crystal; space group; case; functional; result
cubic NiMgAs; F-43m, #216; at the lattice parameters of NiZnAs; PET-OMat-S (machine-learned potential); "GH 49.35 GPa; Young's modulus (Voigt–Reuss–Hill average) 130.0 GPa; single-crystal elastic constant C11 177.4 GPa; single-crystal elastic constant C12 88.76 GPa; single-crystal elastic constant C44 53.02 GPa; ν (Hill average) 0.317"
tetragonal VMo5Sn2; P-4m2, #115; -; MACE-MPA-0 (machine-learned potential); "GH 105.5 GPa; Young's modulus (Voigt–Reuss–Hill average) 274.9 GPa; single-crystal elastic constant C11 428.7 GPa; single-crystal elastic constant C12 137.1 GPa; single-crystal elastic constant C13 136.1 GPa; single-crystal elastic constant C33 418.6 GPa"
triclinic Y4V3GaO12; P-1, #2; -; MACE-MPA-0 (machine-learned potential); "GH 68.58 GPa; Young's modulus (Voigt–Reuss–Hill average) 181.9 GPa; ν (Hill average) 0.327; longitudinal sound speed in the polycrystalline material 6.968 km s⁻¹; transverse sound velocity vt of the polycrystalline aggregate 3.536 km s⁻¹; ΘD (elastic) 520.4 K"
orthorhombic Pt3Ir2PdNi6; Pmm2, #25; -; PET-OMat-S (machine-learned potential); "GH 93.14 GPa; Young's modulus (Voigt–Reuss–Hill average) 244.4 GPa; ν (Hill average) 0.312; longitudinal sound speed in the polycrystalline material 4.759 km s⁻¹; transverse sound velocity vt of the polycrystalline aggregate 2.487 km s⁻¹; ΘD (elastic) 351.2 K"